Relaxed structures from a DFT study of one impact of a neutral 50 eV Ar atom on β-Si3N4(0001) with 6.0 NH2 and 6.0 NH per nm², after adding 2.7 HCl per nm²; incident along the normal, on a line that passes 1.67 Å from Cl 1.9 Å above the top and 1.51 Å from H 0.5 Å above the top

They can include metastable forms, forms that only their symmetry keeps from distorting, and reference structures, such as a clean host or a free molecule. Many lattices were held, and may come from another functional. Learned potentials proposed many of the starting structures, and made any amorphous part.

A slab after an impact (1 Ar, 4 Cl, 49 H, 69 N and 45 Si atoms), relaxed in r2SCAN with the first 60 atoms held:
168
Lattice="-6.5791 11.3953 0 -6.5791 -11.3953 0 0 0 26.8" pbc="T T F"
H -6.299 -6.236 2
H -8.83 -2.822 2
H -4.608 -2.337 2
H -2.251 0.976 2
H -6.299 1.361 2
H -11.187 1.461 2
H -8.83 4.775 2
H -4.608 5.26 2
H -6.299 8.957 2
H -7.236 -8.669 2.36
H -8.612 -5.731 2.36
H -3.89 -4.592 2.359
H -2.033 -1.933 2.36
H -7.236 -1.072 2.36
H -10.469 -0.794 2.359
H -8.612 1.866 2.36
H -3.89 3.005 2.359
H -7.236 6.525 2.36
N -6.782 -9.003 3.197
N -4.386 -7.597 3.197
Si -5.427 -6.218 3.197
N -8.549 -5.171 3.197
N -4.406 -4.818 3.197
Si -9.251 -3.586 3.197
Si -5.059 -1.591 3.197
N -6.782 -1.406 3.197
N -1.97 -1.372 3.197
N -10.985 -1.02 3.197
N -4.386 0 3.197
Si -2.672 0.213 3.197
Si -5.427 1.379 3.197
Si -11.638 2.207 3.197
N -8.549 2.426 3.197
N -4.406 2.779 3.197
Si -9.251 4.011 3.197
Si -5.059 6.006 3.197
N -6.782 6.191 3.197
N -4.386 7.597 3.197
Si -5.427 8.975 3.197
Si -7.731 -8.975 4.649
N -6.376 -6.19 4.649
Si -8.099 -6.006 4.649
Si -3.907 -4.011 4.649
N -2.193 -3.798 4.649
N -8.752 -2.778 4.649
N -4.609 -2.426 4.649
Si -1.52 -2.207 4.649
Si -7.731 -1.378 4.649
Si -10.487 -0.213 4.649
N -8.772 0 4.649
N -2.173 1.02 4.649
N -11.188 1.372 4.649
N -6.376 1.406 4.649
Si -8.099 1.591 4.649
Si -3.908 3.586 4.649
N -2.193 3.798 4.649
N -8.752 4.818 4.649
N -4.609 5.171 4.649
Si -7.731 6.218 4.649
N -6.376 9.003 4.649
N -2 -1.506 6.001
N -6.744 -8.832 6.095
Si -5.346 -6.204 6.06
N -8.452 -5.052 6.095
N -4.408 -4.767 6.126
Si -9.279 -3.522 6.101
Si -5.077 -1.615 6.123
N -6.783 -1.34 6.076
N -10.988 -1.004 6.093
Si -5.426 1.298 6.058
Si -11.595 2.225 6.091
N -8.485 2.471 6.084
N -4.6 2.829 6.068
N -10.908 3.817 6.094
Si -9.198 4.049 6.122
Si -5.114 6.024 6.093
N -6.824 6.25 6.108
N -4.4 7.59 6.12
Si -5.444 8.993 6.111
N -4.36 -0.022 6.19
Si -2.631 -0.013 6.299
N -8.822 -2.643 7.501
Si -7.78 -1.288 7.498
Si -10.491 -0.166 7.541
N -11.143 1.42 7.535
Si -7.139 -8.022 7.585
N -6.294 -6.344 7.568
Si -7.952 -5.601 7.637
Si -3.916 -3.939 7.602
N -4.687 -2.401 7.609
Si -1.508 -2.065 7.557
N -8.78 0.097 7.566
N -6.305 1.583 7.578
Si -8.099 1.662 7.555
Si -5.154 3.419 7.582
N -8.712 4.887 7.558
N -4.849 5.106 7.578
Si -7.749 6.329 7.61
N -6.382 9.029 7.562
N -2.212 -3.667 7.747
Ar -2.642 1.863 7.651
H -2.96 4.12 7.781
N -8.549 -7.15 7.865
N -2.083 -0.538 8.102
N -6.614 -8.863 8.933
N -4.449 -4.825 8.947
N -6.817 -1.149 8.866
N -10.992 -1.039 8.913
N -8.463 2.559 8.932
N -8.245 -4.683 9.013
N -10.927 -3.784 9.004
N -6.759 6.286 9.007
Si -5.428 8.978 9.026
Si -5.314 -6.26 9.145
Si -9.273 -3.315 9.058
Si -5.211 -1.613 9.087
Si -11.523 2.213 9.054
N -4.806 2.806 9.12
N -10.866 3.796 9.064
Si -9.182 4.099 9.054
Si -5.073 6.067 9.089
Si -5.529 1.249 9.24
N -4.455 -0.067 9.352
H -7.322 -9.323 9.553
H -3.832 -4.659 9.747
H -7.425 -1.324 9.694
Si -2.742 -0.174 9.667
H -8.657 1.968 9.741
H -10.593 -0.69 9.784
H -8.249 -5.256 9.868
H -4.572 3.524 9.858
H -7.229 6.603 9.858
N -8.809 -2.41 10.438
N -2.161 1.305 10.397
H -2.756 2.131 10.373
H -5.477 -3.461 10.52
N -5.044 -2.544 10.518
N -10.979 1.473 10.472
N -8.9 4.935 10.495
N -4.567 5.165 10.46
N -6.313 9.073 10.472
N -6.112 -6.259 10.619
H -1.461 -1.793 10.766
N -2.41 -1.4 10.768
H -3.695 5.477 10.915
H -6.424 -7.145 11.001
H -6.663 -5.517 11.048
H -3.123 -2.086 10.997
H -9.506 -1.898 10.993
H -11.314 0.64 10.956
Cl -6.633 1.239 10.979
H -8.014 5.139 10.956
H -6.482 8.205 11.001
H -8.336 -3.032 11.103
H -5.872 9.717 11.147
H -10.639 2.119 11.178
H -9.63 4.871 11.198
H -5.296 5.22 11.189
H -5.332 -2.031 11.351
H -1.922 1.125 11.372
Cl -8.56 -5.212 12.291
Cl -6.865 6.441 12.441
Cl -10.857 -0.863 12.584
H -10.088 -4.248 13.269
H -5.219 7.222 13.342
H -10.877 -2.721 13.35
N -10.904 -3.727 13.681
H -10.86 -3.753 14.699
